First-principles data

## the gas-phase reaction cyclo[CH2CH2CH2CH2CH2CH2] → cyclo[CH2CH2CH2CH2CH2CH] + H
a collision-limit estimate on CCSD(T)//PBE0-D3(BJ) with Lindemann falloff results
remark: not checked against measurements
log10 of an upper bound on the rate constant in s⁻¹ (300 °C, in 100 Pa of N2): -19.6

## a-SiCN:H with 39 at.% H (modeled as Si36N22C28H54), reaction Si-CH3 + CH3OH → Si-OCH3 + CH4 of one molecule with one Si-CH3 bond, one bond chosen for a low TS, 1.86 Å long, coordination 2 N + 2 C at the attacked Si and 3 H + 1 Si at the leaving C, angles to the bond at that C 110°, 111°, 112°
transition-state theory on r2SCAN+rVV10 results
remark: not checked against measurements; the glass is a bond-switching model; no tunnelling or back reaction
log10 of the prefactor in s⁻¹ (including the zero-point term, 900 °C): 12.4